We ran LAK on CoRu₃NbTa₃ (space group Amm2) (remark: doubtful: the average over energy may be far from the value at the Fermi level itself, and can even change the other way) and found that its density of states within about 0.2 eV of the Fermi level is 0.747 states/eV per atom. When Au₂Nb₃ (space group I4/mmm) (biaxial ε∥ = +1%, (001) plane) is calculated with DFT-PBEsol, the density of states within about 0.2 eV of the Fermi level is 0.668 states/eV per atom, the energy relative to the unstrained cell is 3.055 meV/atom and the mean in-plane stress, positive in tension is 2.917 GPa. We ran r2SCAN+SOC on Os₃Mo (space group Pmmn) (biaxial ε∥ = +0.75%, (100) plane) and found that its density of states within about 0.2 eV of the Fermi level is 0.750 states/eV per atom, its energy relative to the unstrained cell is 3.691 meV/atom and its mean in-plane stress, positive in tension is 5.370 GPa. When AlNb₂C MAX phase (space group P6₃/mmc) is calculated with WC, the density of states within about 0.2 eV of the Fermi level is 0.400 states/eV per atom.